Computed values

crystal & symmetry & case & functional & remark & result \\
\hline
Hf$_{2}$Al & #140 & Si atom occupying an Al lattice site (Si$_\text{Al}$), x_Si = 25% & r2SCAN meta-GGA & - & unit-cell parameter a 6.734 Å; lattice parameter c 5.237 Å; ⟨d⟩ from the doped site to its 10 NNs 2.796 Å; volume change per atom -2.148 % \\
NbNiSi & #129 & Ga atom occupying a Si lattice site (Ga$_\text{Si}$), 1-in-8 replacement & PET-OMAD-S (machine-learned potential) & - & substitution energy E$_{sub}$ 1.2 eV \\
Cs$_{4}$Mg$_{2}$Cd$_{2}$Sb$_{3}$As & #42 & - & GGA-PBEsol & - & heat of formation -0.5 eV atom⁻¹ \\
PtAu4Ag & Cmc21 & (110) surface, 8.4 Å film & rMS-RPBEl & doubtful & density of states within about 0.2 eV of the Fermi energy 0.460 states/eV per atom \\
β-ditantalum nitride & - & P atom occupying a N lattice site (P$_\text{N}$) (site 2 of 2), 1-in-9 replacement & r2SCAN+SOC & - & substitution energy E$_{sub}$ 3.0 eV \\
Ta2AlC & R3m & - & GGA-PBEsol & - & V/N 14 Å³ per atom \\
CaRhGa$_{3}$ & #107 & (100) surface, film 12.6 angstroms in thickness & r2SCAN meta-GGA & - & nearest-neighbor distance averaged over all atoms 2.575 Å; min. internuclear distance 2.346 Å \\
CaTaPd$_{6}$ & #123 & Cu atom occupying a Pd lattice site (Cu$_\text{Pd}$) (next to 4 Ca and 8 Pd), 1-in-24 replacement & SevenNet-0 (machine-learned potential) & - & substitution energy E$_{sub}$ 0.8 eV \\
Zr5TiZn4 & P4/mmm & neutral Zn vacancy (site 1 of 2), 40-atom cell & vdW-DF & - & density of states within about 0.4 eV of the Fermi energy 0.924 states/eV per atom \\
chromium antimony triselenide (CrSbSe$_{3}$) & #62 & Ti atom occupying a Cr lattice site (Ti$_\text{Cr}$), 1-in-8 replacement & HSE06 hybrid DFT & - & calculated HOMO-LUMO gap 1.120 eV; total spin magnetic moment of the cell 22 μB; maximum site-projected spin moment 3.201 μB \\
Y$_{6}$Te$_{3}$Se$_{2}$ & #12 & P atom occupying a Se lattice site (P$_\text{Se}$), 1-in-6 replacement & r2SCAN+SOC & doubtful: it includes the strain energy of another functional's geometry & substitution energy E$_{sub}$ 0.0 eV \\
hexagonal Fe$_{3}$Ge & - & Ni atom occupying a Fe lattice site (Ni$_\text{Fe}$), x_Ni = 5.56% & GGA-PBEsol & - & density of states within about 0.4 eV of the Fermi energy 0.872 states/eV per atom; spin polarisation of the electronic states near the Fermi level -25.20 %; total spin magnetic moment of the cell 35.13 μB; maximum site-projected spin moment 2.149 μB \\
YBiO$_{2}$I$_{2}$ & - & Te atom occupying an I lattice site (Te$_\text{I}$) (next to 1 Bi, 4 I, 4 O and 4 Y) in a sheet, 1-in-8 replacement & DFT-LDA & doubtful & total spin magnetic moment of the cell 0.333 μB; maximum site-projected spin moment 0.118 μB \\
TiNb & P4/mmm & - & PET-OMAD-S (machine-learned potential) & doubtful: it relaxed to a cell whose proportions differ from the given one's by over 8% & heat of formation 0.1 eV atom⁻¹ \\
WRu$_{3}$CoSi$_{5}$ & #99 & - & r2SCAN meta-GGA & - & V/N 12 Å³ per atom \\
Ag$_{2}$RhBr$_{6}$ & #162 & 2D sheet, 2-layer & r2SCAN+rVV10 & - & density of states within about 0.2 eV of the Fermi energy 1.016 states/eV per atom \\